Computed values

trigonal La1 Sb2 Sr2 (P-3m1)
functional: r²SCAN+rVV10
electrons per atom (filled shells, La 5d): 2.0
electrons per atom (filled shells, La 4f): 0.2
band centre from the Fermi level (filled shells, La 4f): -1.79 eV
electrons per atom (filled shells, Sb 5s): 1.7
band centre from the Fermi level (filled shells, Sb 5s): -9.29 eV
electrons per atom (filled shells, Sb 5p): 4.4

NaB13C2 (Imma)
functional: r²SCAN shifted to the HSE06 gap
refractive index at long wavelengths: 2.57
electronic permittivity: 6.58
refractive index at 589 nm: 2.66
birefringence at long wavelengths: 0.156
birefringence at 589 nm: 0.180
Abbe number: 23